At the DFT (LDA) level, CoB (cobalt monoboride) (P6₃/mmc) (constrained to the PtB lattice) shows a computed band gap of 0.0 eV. In the lab, unstrained CoB (Pnma) shows a band gap of 0 eV (a metal, no gap).
According to vdW-DF3-opt1, AuCuCoSn (P3m1) (at 10 GPa) has a computed band gap of 0.0 eV.